Calculated properties

InPt [Pm-3m], on the lattice of InRh; PBEsol; density of states within about 0.2 eV of the Fermi energy 0.334 states/eV per atom; average Fermi velocity 10.51 10⁵ m/s
CoCu [Pm-3m]; PBEsol; density of states within about 0.2 eV of the Fermi energy 0.848 states/eV per atom; average Fermi velocity 3.171 10⁵ m/s; spin polarisation in the vicinity of the Fermi level -71.95 %; max. atomic spin moment ms 1.407 Bohr magnetons; ΔE relative to P2/m 130.7 meV atom⁻¹